At the SOGGA level, diindium selenide (In₂Se) (Cmcm) (remark: doubtful: it includes the strain energy of another functional's geometry) shows a formation energy of -0.25 eV per atom.

According to DFT (r2SCAN), the (001) surface plane of ZrTiN₂ (I4₁/amd) (8.8 Å film) has a surface energy of 1.53 J/m².

At the DFT (r2SCAN) level, Zn substituting for Au in PdAuAgCu (P4mm) (1 in 8) shows a lattice constant a of 2.872 Å, a lattice constant c of 7.363 Å, a mean distance from the doped site to its 12 nearest neighbours of 2.780 Å and a change in volume per atom of -0.825 %.

At the DFT (r2SCAN) level, a neutral Li interstitial in HfZr3O8 (I-42m) (24-atom cell) shows a largest shift of a host atom of 0.293 Å.

According to DFT (PBEsol), the (112̄0) surface plane of YGa₃Al₂ (P3̄m1) (4.5 Å film) (remark: doubtful) has a density of states within about 0.2 eV of the Fermi level of 0.612 states/eV per atom.

According to DFT (PBEsol), Zr7SnNb2C4N6 (P1) (close pair) (remark: doubtful: the reference from which the result counts may be unsound) has an interaction energy of the pair (negative for attraction) of -0.087 eV.

According to WC, arsenic-site tin in SrFe₂PAs (I4mm) (1 in 5) has a density of states within about 0.4 eV of the Fermi level of 0.722 states/eV per atom.

According to hybrid DFT (HSE06), the (101̄1) surface plane of magnesium hafnate (MgHfO₃) (R3̄) (17.5 Å film) has a calculated smallest direct gap of 5.481 eV.

According to HSE12, the (112̄0) surface plane of Cs₅AuAs₂ (R3̄m) (15.3 Å film) has an ionization potential of 2.09 eV.

At the PET-OMat-S+D3(BJ) (machine-learned potential) level, Hf₂ZrS₄Se₂ (Cm) shows a formation energy of -1.58 eV per atom.

At the r2SCAN+D3(BJ) level, a nanosheet of CdAt₂ (R3̄m) (3 layers) (remark: doubtful) shows a mean electron effective mass of 0.38 electron masses.

At the hybrid DFT (HSE06) level, a neutral vacancy on the fluorine sublattice in Ba₂F₂BrI (P4mm) (24-atom cell) shows a calculated widest gap near the Fermi level of 3.503 eV, a calculated gap between filled and empty levels of 1.299 eV, a net spin moment of the cell of 1 μB and a largest spin moment on one atom of 0.040 μB.